Simulation summary

| Formula | Space group | System | Theory | Remark | Result | measured |
|---|---|---|---|---|---|---|
| CdS | F4̄3m | temperature: 300 | Boltzmann equation in PET-MAD, on a structure that the potential relaxed and DFT didn't | - | ratio of coherences' conductivity κ_C to total lattice thermal conductivity at 300 K (Boltzmann equation, machine-learned force field) 1.28 %; τ_4ph⁻¹/τ_tot⁻¹ for heat-carrying phonons at T = 300 K (machine-learned potential, Boltzmann equation) 42.0 %; κ-weighted median phonon MFP (MLIP, BTE, 300 K) 173.0 nm; κ_ph(300 K) along a from Boltzmann transport with a machine-learned force field 14.21 W m⁻¹ K⁻¹; BTE-calculated LTC along the b axis at 300 K using a machine-learning force field (MLFF) 14.21 W m⁻¹ K⁻¹; c-axis κ_lat at 300 K from Boltzmann transport with a machine-learned force field 14.21 W m⁻¹ K⁻¹ | CdS (greenockite, P63mc): thermal conductivity = 14 W/(m K) (in the basal plane); CdS (wurtzite, P63mc): thermal conductivity = 0.2 W/(cm K) (along c) |
| MgSiAs₂ | Pna2₁ | - | r2SCAN meta-GGA | - | net spin moment 0.00 μ_B/atom | - |
| T2-MgAl₂C₂ | P3̄m1 | - | HSE06 hybrid DFT | - | calculated direct band gap 3.84 eV | - |
| ZrNbCN | P6₃mc | - | r2SCAN meta-GGA | - | crystal density 7.47 g cm⁻³; E_compound − E_competing phases 17 meV per atom; E_coh 7.40 eV atom⁻¹; density of states at the Fermi energy 0.02 per eV per atom | - |
| BiInS₃ | Pnma | - | r2SCAN+rVV10 | - | net spin moment 0.00 μ_B/atom | - |
| Hg5Zn7S12 | I-4 | - | r2SCANh, of the electrons alone, at long wavelengths | - | refractive index 2.494; optical anisotropy Δn 0.032 | - |
| CaLa(O2)2F | Cmcm | - | r2SCAN meta-GGA | - | bulk modulus 96 GPa | - |
| LiNiAsO4 | P2/c | - | r2SCAN+U | - | maximum on-site magnetic moment 1.69 Bohr magnetons; μ_0M 0.00 T; energy gain of the FM state over the most stable alternative spin configuration -6 meV per magnetic atom | - |
| CuIn₄Se₆ | P1 | temperature: 300 | HSE06 hybrid DFT | - | κ_L along the highest-κ_L direction (BTE, HSE06, 300 K) 0.79 W m⁻¹ K⁻¹; HSE06-BTE average κ_lat at 300 K with no isotope scattering 0.69 W m⁻¹ K⁻¹; four-phonon scattering rate normalized to the total rate for heat-carrying phonons at 300 K (BTE at the HSE06 level) 16.3 %; phonon mean free path at 50% cumulative lattice thermal conductivity at 300 K (BTE, HSE06) 71.0 nm; κ_lat (a axis, 300 K, HSE06 BTE) 0.68 W m⁻¹ K⁻¹; κ_L along b at 300 K (BTE, HSE06) 0.78 W m⁻¹ K⁻¹ | - |
| Ti₄Al₂CO | P3̄m1 | - | r2SCAN meta-GGA | - | minimum over directions of the phonon-limited resistivity ρ at 300 K (r2SCAN, with SOC correction if any) 27.07 uOhm cm | - |
| C₃₅H₄ | P1̄ | - | r2SCAN+rVV10 | - | heat of formation 0.00 eV atom⁻¹ | - |
| ThMgRh₂ | Fm3̄m | - | r2SCAN+rVV10 | - | cell volume per atom 19.0 Å³ per atom | - |
| Mg₄Al₂Te₇ | Cc | - | HSE06 hybrid DFT | - | calculated bandgap 2.89 eV | - |
| ZnSb₂ | P4₁2₁2 | temperature: 600, bands: hse06, doping: 19 | r2SCAN's bands fitted to HSE06's (with spin-orbit coupling) | - | band gap E_g used in the calculation (HSE06 including spin–orbit interaction, overlap counted as negative) 1.21 eV | - |
| CsNbB₂O₆ | Pmn2₁ | - | r2SCAN meta-GGA | - | calculated bandgap 3.81 eV | - |
| (303̄1) YAs surface | P6̄m2 | - | r2SCAN meta-GGA | - | surface energy 1.14 J m⁻² | - |
| LuAlB₂O₆ | R3̄ | temperature: 300 | Boltzmann equation in PET-MAD, on a structure that the potential relaxed and DFT didn't | - | Tr(κ_L)/3 at 300 K (BTE, ML interatomic potential) 11.26 W m⁻¹ K⁻¹; largest principal value of the lattice thermal conductivity tensor at 300 K (machine learning interatomic potential, phonon BTE) 11.30 W m⁻¹ K⁻¹; κ_L along the lowest-κ direction at 300 K (MLIP, BTE) 11.19 W m⁻¹ K⁻¹; anisotropy factor κ_lat(max)/κ_lat(min) at T = 300 K from the BTE with MLIP force constants 1.01; isotropic average of κ_l at 300 K in the absence of isotopic disorder (MLFF-based Boltzmann transport calculation) 11.35 W m⁻¹ K⁻¹; average phonon linewidth-to-frequency ratio at 300 K from the Boltzmann transport equation with a machine-learned interatomic potential 1.21 % | - |
| Mo₄Ge₃Si | R3 | spin-orbit: if heavy | r2SCAN with the coupling to phonons | - | electronic heat capacity coefficient calculated with r2SCAN, after any correction for spin-orbit interaction 24.23 mJ/(mol K²) | - |
| BiIr₂SbSe₂ | P2₁ | - | r2SCAN meta-GGA | - | crystal density 11.66 g cm⁻³; E_compound − E_competing phases 5 meV per atom; E_coh 4.44 eV atom⁻¹ | - |
| Co4RuBe20Al4Si | R3m | - | Meep, on r2SCAN with the gap of HSE06 | - | WGP transmission T (λ = 365 nm) 58 % | - |
| (201) HfO₂ surface | Pa3̄ | - | r2SCAN meta-GGA | perhaps lowered by a distortion | surface energy 1.28 J m⁻² | - |
| MoAlGe₂ | P4₂nm | - | r2SCAN meta-GGA | - | cell volume per atom 19.0 Å³ per atom | - |
| YBe3O3F3 | R3 | temperature: 300, grain: 20 | r2SCAN meta-GGA | - | LTC in the direction of easiest heat flow at 300 K from the phonon Boltzmann equation at the r2SCAN level 11.19 W m⁻¹ K⁻¹; isotope-pure κ_ph at T = 300 K, averaged over directions (BTE, r2SCAN) 9.69 W m⁻¹ K⁻¹; four-phonon scattering rate of heat-carrying phonons normalized to their total rate at 300 K (Boltzmann equation, r2SCAN functional) 4.5 %; mean free path above which phonons carry half of the heat at 300 K (Boltzmann transport, r²SCAN) 11.6 nm; κ_lat along the a axis at 300 K from the phonon Boltzmann equation in r2SCAN 11.19 W m⁻¹ K⁻¹; BTE-calculated b-direction phonon thermal conductivity κ_ph at 300 K in r2SCAN 11.19 W m⁻¹ K⁻¹ | - |
| LaScPd₂Bi₂ | R3m | temperature: 300, bands: hse06 | Boltzmann transport with scattering in proportion to the density of states (r2SCAN's bands fitted to HSE06's, with spin-orbit coupling) | - | thermoelectric power of the undoped compound at 300 K, with relaxation time inversely proportional to the density of states 258 uV/K | - |